| Compound | Symmetry | Theory | Vibrational free energy F$_{vib}$ at T = 50 K [meV per atom] | Vibrational free energy F$_{vib}$ at T = 100 K [meV per atom] | Vibrational free energy F$_{vib}$ at T = 200 K [meV per atom] | Vibrational free energy F$_{vib}$ at T = 298 K [meV per atom] | Vibrational free energy F$_{vib}$ at T = 600 K [meV per atom] | Vibrational free energy F$_{vib}$ at T = 1000 K [meV per atom] |
|---|---|---|---|---|---|---|---|---|
| S3 V1 Y1 | No. 62 | DFT-r2SCAN | 39 | 37 | 23 | -2 | -118 | -330 |
| Ni5 O8 | No. 12 | r²SCAN+U | 80 | 80 | 74 | 63 | -4 | -148 |
| Al1 Ge1 O5 Y1 | No. 55 | DFT-r2SCAN | 79 | 78 | 73 | 61 | -9 | -156 |
| Zn3TeSe2 | Cc | r²SCAN+rVV10 | 26 | 21 | -1 | -35 | -182 | -436 |
| Ge1 Se1 Te1 | No. 11 | r²SCAN+rVV10 | 21 | 14 | -13 | -52 | -216 | -492 |
| Pd2 Ta1 | No. 71 | DFT-r2SCAN | 25 | 21 | 0.0 | -33 | -178 | -429 |
| matsubaraite (Sr$_{4}$Ti$_{5}$Si$_{4}$O$_{22}$) | No. 12 | DFT-r2SCAN | 78 | 77 | 69 | 54 | -24 | -182 |
| Ca4 O1 P1 Sb1 | No. 107 | DFT-r2SCAN | 36 | 33 | 16 | -12 | -137 | -363 |
| Cr4 Mg1 Mn1 Se8 | No. 216 | DFT-r2SCAN | 34 | 30 | 13 | -14 | -142 | -370 |
| cementite-type tricobalt carbide | - | DFT-r2SCAN | 51 | 50 | 39 | 19 | -80 | -270 |
| strontium hexafluoroarsenate (Sr(AsF$_{6}$)$_{2}$) | No. 122 | DFT-r2SCAN | 60 | 56 | 40 | 16 | -93 | -294 |
| H4 I2 Mg1 S2 | No. 35 | r²SCAN+rVV10 | 113 | 109 | 91 | 66 | -45 | -241 |
| Mn1 Nd1 O1 Sb1 | No. 129 | DFT-r2SCAN | 36 | 32 | 13 | -16 | -147 | -379 |
| Ni3 Sn4 | No. 166 | DFT-r2SCAN | 26 | 22 | 1 | -32 | -175 | -425 |
| Ba3 Cu2 O9 Ru1 | No. 164 | DFT-r2SCAN | 48 | 46 | 33 | 12 | -94 | -292 |
| K$_{2}$Ni(CO$_{3}$)$_{2}$·4H$_{2}$O | No. 14 | r²SCAN+U+rVV10 | 167 | 165 | 158 | 145 | 81 | -46 |
| Bi2 Cl1 O4 Tb1 | No. 123 | DFT-r2SCAN | 48 | 44 | 29 | 5 | -108 | -316 |
| CaBiO2Cl | P21/m | DFT-r2SCAN | 46 | 43 | 27 | 2 | -114 | -325 |
| magnesium manganite (MgMn$_{2}$O$_{4}$) | No. 74 | r²SCAN+U | 72 | 72 | 66 | 53 | -20 | -173 |
| Be2 S1 Se1 | No. 115 | DFT-r2SCAN | 67 | 66 | 58 | 43 | -39 | -203 |
| Mn2 O6 Ti1 | No. 162 | r²SCAN+U | 79 | 78 | 74 | 63 | -4 | -147 |
| magnesium metaphosphate (MgP$_{2}$O$_{6}$) | No. 15 | DFT-r2SCAN | 100 | 99 | 93 | 81 | 15 | -123 |
| Ga2 Hf5 N3 | No. 166 | DFT-r2SCAN | 46 | 43 | 28 | 3 | -112 | -322 |
| Ba2 Hf1 N4 Zr1 | No. 99 | DFT-r2SCAN | 53 | 50 | 35 | 12 | -97 | -299 |
| Nb2 Ru3 Sn2 | No. 160 | DFT-r2SCAN | 32 | 30 | 13 | -14 | -141 | -368 |
| F5 N1 Sr4 | No. 71 | DFT-r2SCAN | 38 | 35 | 20 | -5 | -125 | -343 |
| La4 O4 S2 Se1 | No. 38 | DFT-r2SCAN | 42 | 39 | 24 | 0.0 | -117 | -330 |
| Al2 As2 K1 Na1 O9 | No. 62 | DFT-r2SCAN | 76 | 74 | 65 | 49 | -33 | -197 |
| minyulite (KAl$_{2}$(PO$_{4}$)$_{2}$F·4H$_{2}$O) | - | r²SCAN+rVV10 | 160 | 159 | 154 | 144 | 87 | -33 |
| 1T-PtSe2 | P-3m1 | r²SCAN+rVV10 | 30 | 27 | 8 | -22 | -155 | -392 |
| Ca2CrO4Cl | Pbcm | r²SCAN+U | 61 | 60 | 49 | 29 | -67 | -250 |
| Al1 Ca3 N3 | No. 64 | DFT-r2SCAN | 62 | 61 | 52 | 36 | -52 | -224 |